Calculated properties

| Formula | Symmetry | System | Method | Result | lab value |
|---|---|---|---|---|---|
| ZrTaCN | P4/mmm | - | DFT-r2SCAN | calculated band gap 0.00 eV | - |
| Ta2WB2 | P4/mbm | - | DFT-r2SCAN | density 15.50 g/cm³; energy above competing phases -24 meV/atom; cohesive energy 7.98 eV/atom; states at Fermi level 0.19 per eV per atom | - |
| Zn3(BO3)2 | C2/c | - | DFT-r2SCAN | density-of-states mass of the electrons 0.45 mₑ; electron mass in the lightest direction 0.44 mₑ; electron mass in the heaviest direction 0.49 mₑ; electrons' distance to the next band at their edge 1.65 eV; density-of-states mass of the holes 3.47 mₑ; hole mass in the lightest direction 1.39 mₑ | - |
| TlPaO4 | I41/a | - | DFT-r2SCAN | density 10.24 g/cm³; cohesive energy 5.85 eV/atom | - |
| baria | P63/mmc | - | DFT-r2SCAN | density-of-states mass of the electrons 1.41 mₑ; electron mass in the lightest direction 0.58 mₑ; electron mass in the heaviest direction 0.65 mₑ; electrons' distance to the next band at their edge 0.99 eV; density-of-states mass of the holes 3.06 mₑ; hole mass in the lightest direction 1.37 mₑ | BaO (phase not stated): electron mass = 0.59 m_e (600 K, Hall mobility) |
| Li2HF | R-3m | - | DFT-r2SCAN | formation energy -1.80 eV per atom | - |
| PbGa2SiS6 | P1 | - | r2SCAN+rVV10 | largest coupling of a longitudinal thickness vibration 14.8 %; largest longitudinal piezoelectric stress coefficient 0.97 C/m² | - |
| Cs2CuNbTe4 | Fddd | - | DFT-r2SCAN | electronic permittivity by r2SCAN 5.70 | - |
| BaSrTiO4 | I4mm | - | DFT-r2SCAN | calculated band gap 2.34 eV | - |
| Pd5SnAs | P4/mmm | - | DFT-r2SCAN | density 10.60 g/cm³; energy above competing phases -30 meV/atom; cohesive energy 4.28 eV/atom; states at Fermi level 0.53 per eV per atom | - |
| chromium thiobromide | Pmmn | - | DFT-r2SCAN | hole mass in the heaviest direction 3.09 mₑ; holes' distance to the next band at their edge 0.32 eV; electrons' least distance to the next band, among the states near their edge 0.00 eV; holes' least distance to the next band, among the states near their edge 0.14 eV | - |
| antiperovskite Ho3AlC | - | - | PBEsol, Reuss's bound at 300 K | Reuss bulk modulus at 300 K by PBEsol 84 GPa | - |
| Hf4Al3Pb | Pmm2 | - | DFT-PBEsol | density 10.63 g/cm³; states at Fermi level 0.44 per eV per atom | - |
| La2AgN2I2 | I4/mmm | - | r2SCAN+rVV10 | net magnetic moment 0.00 μB per atom | - |
| Na3InSiS4 | P21 | - | DFT-r2SCAN | net magnetic moment 0.00 μB per atom | - |
| Rh3Sn2Ge | P-62m | - | DFT-r2SCAN | density 9.16 g/cm³; energy above competing phases 77 meV/atom; cohesive energy 4.91 eV/atom; states at Fermi level 0.26 per eV per atom | - |
| Ac2Th2O6Te | I4/mmm | - | DFT-r2SCAN | density 9.13 g/cm³; energy above competing phases 35 meV/atom; cohesive energy 7.22 eV/atom | - |
| calcium diiodide | P-3m1 | temperature: 300 | Boltzmann equation in PET-MAD, on a structure that the potential relaxed and DFT didn't | mean lattice thermal conductivity at 300 K by the Boltzmann equation in a learned potential 0.78 W/(m K); lattice thermal conductivity in its best direction at 300 K by the Boltzmann equation in a learned potential 0.88 W/(m K); lattice thermal conductivity in its worst direction at 300 K by the Boltzmann equation in a learned potential 0.59 W/(m K); ratio of the best direction's lattice thermal conductivity to the worst's at 300 K by the Boltzmann equation in a learned potential 1.48; mean lattice thermal conductivity with one isotope of each element at 300 K by the Boltzmann equation in a learned potential 0.79 W/(m K); mean width of the phonons, as a share of their frequency, at 300 K by the Boltzmann equation in a learned potential 2.7 % | - |
| K2TiO2F2 | Imm2 | - | r2SCAN+rVV10 | volume 14.3 Å³ per atom | - |
| Ag2Te3 | C2 | gap: HSE06, wavelength: 2000, thickness: 500 | r2SCAN+rVV10 with independent particles and HSE06's gap, at 2000 nm | refractive index at 2000 nm, if that lies below the direct gap 4.39; birefringence at 2000 nm, if that lies below the direct gap 1.957 | - |
| lithium aluminium chloride | I-4 | - | PBE0 | band gap by PBE0 7.85 eV | - |
| NaTlTe | P4/nmm | - | r2SCAN+rVV10 | net magnetic moment 0.00 μB per atom | - |
| Eu2SnCl6 | P-62m | - | r2SCAN+rVV10 | volume 24.1 Å³ per atom | - |
| sodium aluminum hexafluoride | R3 | - | r2SCAN+rVV10 | formation energy -3.42 eV per atom | Na3AlF6 (P21/c): formation enthalpy = -3305.4 kJ/mol (298 K) |
| Zn2GaSbO6 | R3 | - | DFT-r2SCAN | net magnetic moment 0.00 μB per atom | - |
| RaAl4 | I4/mmm | - | DFT-r2SCAN | resistivity at 300 K 25.1 μΩ cm | - |
| Li2SrSnS4 | I-42m | - | DFT-r2SCAN | formation energy -1.43 eV per atom | - |
| GeBr5Cl | P1 | - | rev-vdW-DF2 | density 3.58 g/cm³; energy above competing phases 86 meV/atom | - |
| GaSiSe3 | R-3 | - | a calculation of effective masses (r2SCAN on HSE06+D3's structure, without spin-orbit coupling) | mean hole mass 0.72 mₑ; density-of-states mass of the electrons 0.95 mₑ; electron mass in the lightest direction 0.32 mₑ; electron mass in the heaviest direction 0.93 mₑ; electrons' distance to the next band at their edge 0.62 eV; density-of-states mass of the holes 1.63 mₑ | - |
| Sc2O2S | P63/mmc | - | DFT-r2SCAN | static dielectric constant 16.7 | - |
| K2NbO3(OH) | Pc | - | PBE0 | calculated band gap 5.03 eV | - |
| zirconium tin carbide MAX phase | - | - | r2SCAN+rVV10 | formation energy -0.92 eV per atom | - |